First-principles data

When a neutral nickel vacancy in cubic Ni3Bi2Se2 (I213) (28 atoms per supercell, pure elements as reference) is calculated with HSE06 hybrid DFT (remark: doubtful: it includes the strain energy of another functional's geometry), the E_form is 0.75 eV.
When a (100)-oriented surface of tetragonal Ba2Au5Ga (I4mm) (t_film = 13.0 Å) is calculated with HSE12 (remark: doubtful: the cells may differ in a second way, such as a distortion that only some of them made, so their differences needn't come from the stated change), the work function Φ is 3.76 eV.
When a (11-20)-oriented surface of trigonal In4P3As (P3m1) (t_film = 4.2 Å) is calculated with r2SCAN+D3(BJ)-ATM, the surface energy per unit area is 0.62 J m-2.
When Ag substituting for Ta (6-fold site) in Ta3B2 (P4/mbm) (1 in 24) is calculated with HSE12s, the DOS near E_F (about ±0.4 eV) is 0.245 states/eV per atom.
When a neutral Se vacancy (4-fold site) in Tl2Cu2HfSe4 (C2/m) (27-atom cell, from the pure elements) is calculated with GGA-PBEsol, the E_form is 2.25 eV.
When a neutral In vacancy (next to 1 N) in In6NPSb4 (Pmm2) (24-atom cell) is calculated with HSE06 hybrid DFT, the DOS near E_F (about ±0.4 eV) is 0.306 states/eV per atom.
When tetragonal Fe13Co3 (P4/mmm) is calculated with GGA-PBEsol, the V/N is 11.0 Å3/atom.
We ran r2SCAN meta-GGA on a neutral H interstitial in Y2MnSnO6 (R3) (40-atom cell) and found that its total spin magnetic moment of the cell is 19 μ_B and its highest spin magnetic moment among all atomic sites is 4.296 μ_B.
When a (0001)-oriented surface of trigonal TiTa6Nb2 (P-3m1) (t_film = 17.0 Å) is calculated with HSEsol, the work function Φ is 3.92 eV.
We ran HSE06 hybrid DFT on gallium-site germanium (12-fold site) in hexagonal YCu4Ga6 (P-6m2) (site fraction 1/18) and found that its DOS near E_F (about ±0.4 eV) is 0.278 states/eV per atom.
We ran HSE12 on trigonal Cd4HgZn3Se8 (P3m1) and found that its calculated width of the largest electronic gap close to E_F is 1.398 eV and its calculated E_LUMO − E_HOMO is 1.398 eV.
We ran r2SCAN+D4 on a (110)-oriented surface of monoclinic Ba8ZnGa2 (C2/m) (t_film = 11.0 Å) and found that its work function Φ is 2.24 eV.
We ran GGA-PBEsol on trigonal HgMg2Se2Te (P3m1) and found that its V/N is 29.0 Å3/atom.
We ran r2SCAN meta-GGA on a neutral copper vacancy (site 1 of 3) in monoclinic MgCu9In2 (C2/m) (36-atom host supercell) and found that its average outward relaxation of the first-neighbor shell around the defect is -0.039 angstrom and its greatest distance moved by any host atom is 0.048 angstrom.
When monoclinic MgHgZnTe3 (Cm) is calculated with r2SCAN+D4, the calculated electronic band gap is 1.30 eV.
When phosphorus-site germanium in orthorhombic AlB4N3P2 (Imm2) (site fraction 1/10) is calculated with GGA-PBEsol, the substitutional energy is 3.19 eV.
When a slab model of the (10-10) surface of Li3YAs2 (thickness: approx. 11 Å, indexing: ordered cell, substitution: Na for outermost Li) is calculated with r2SCAN meta-GGA, the ionization potential (IP) is 3.03 eV.
When a (100)-oriented surface of orthorhombic FeSO4 (ferrous sulfate) (Pmn21) (t_film = 11.9 Å) is calculated with GAM (remark: not the ground state), the highest spin magnetic moment among all atomic sites is 3.656 μ_B.
When a (10-10) film of Mg3Y2Au4 (about 8 Å thick (on the ordered crystal's own axes), with Ag for the outermost Au) is calculated with r2SCAN meta-GGA (remark: doubtful), the DOS near E_F (about ±0.2 eV) is 0.513 states/eV per atom.
When a (100)-oriented surface of tetragonal CuIn2AsS2 (I-4m2) (t_film = 8.1 Å) is calculated with r2SCAN meta-GGA, the mean NN distance is 2.410 angstrom, the vertical distance between the film's topmost and bottommost nuclei is 7.079 angstrom and the shortest interatomic contact is 2.245 angstrom.
When a (100)-oriented surface of tetragonal Sn2HgBi2 (P4/mbm) (t_film = 8.6 Å) is calculated with MACE-MPA-0 (machine-learned potential), the surface energy per unit area is 0.21 J m-2.
When monoclinic Li3AlGa2O6 (C2/m) is calculated with HSE06 hybrid DFT, the calculated width of the largest electronic gap close to E_F is 6.428 eV and the calculated E_LUMO − E_HOMO is 6.428 eV.
When a neutral calcium vacancy in orthorhombic CaZnIn (Pnma) (24-atom host supercell) is calculated with r2SCAN meta-GGA, the average outward relaxation of the first-neighbor shell around the defect is -0.029 angstrom and the greatest distance moved by any host atom is 0.152 angstrom.
When a (101)-oriented surface of α″-Fe8N (t_film = 12.4 Å) is calculated with HSE06 hybrid DFT, the DOS near E_F (about ±0.2 eV) is 0.354 states/eV per atom, the spin polarization ratio near the Fermi energy is -36.07 % and the highest spin magnetic moment among all atomic sites is 3.178 μ_B.